Simulation summary

optB86b-vdW run on Hg₅S₂Te₃ (I-4m2, no. 119), I_S center, 1-in-10 replacement finished: calculated gap between the highest occupied and lowest unoccupied levels = 0.000 eV
HISS run on Ba₂LaO₆Ru (P-1, no. 2), F_O center (site 3 of 3), 1-in-24 replacement (remark: not the ground state) finished: calculated gap between the highest occupied and lowest unoccupied levels = 2.045 eV, total spin magnetic moment of the cell = 11 μB, largest atomic spin magnetic moment = 1.972 μB